- amorphous SiO2 surface bearing 4.1 OH groups per nm², reaction O-H* + MoO2Br2 → O-MoO2Br* + HBr at a full inhibitor layer of acetic acid (bound by AcOH + OH* → C2H3O2* + H2O; 3.4 per nm²), 1.45 nm² cell, gas at 10 Pa: transition-state theory on ωB97M-V//r2SCAN+rVV10 (remark: not checked against measurements; one patch of a glass that a learned potential made; the slab has a lower form; with estimated vibrations) Arrhenius activation energy Ea with the adsorbed state as initial state, T = 400 °C 1.60 eV, log10 of the first-order rate constant for reaction of the adsorbed species, in s⁻¹, at 400 °C 1.2, log10 of the back-reaction rate constant in s⁻¹ at 400 °C 4.5, log10 of the reaction probability per impingement at T = 400 °C -9.6